At the r²SCAN+rVV10 level, the ZrB2/o-Hf0.5Zr0.5O2/ZrB2 stack in short circuit ((001)-oriented Pca2_1 film, B-terminated (0001) electrodes) (8 cation planes thick, ordered alloy, AlB2-type ZrB2 strained to fit the film, abrupt single-domain model, polarization counted from cubic fluorite, at the interface that the polarization points away from) (remark: not checked against measurements) shows an area-normalised count of contacts from film zirconium to electrode boron of 12.6 per nm², a minimum d(Zr–B) across the interface (film Zr, electrode B) of 2.45 Å, a mean contact distance d(Zr_film–B_electrode) of 2.77 Å, a contact density N/A for Zr(film)–Zr(electrode) pairs of 1.3 per nm², a shortest interatomic distance between zirconium in the film and zirconium in the electrode of 4.15 Å and an average zirconium–zirconium contact distance between the film and the electrode of 4.15 Å.